{"compound": "film of Ge(110) on AgInS₂(110)", "method": "r²SCAN+rVV10 with HSE06 band edges", "remark": "not checked against measurements", "valence offset (film less substrate) [eV]": 1.37, "conduction offset (film less substrate) [eV]": 0.59}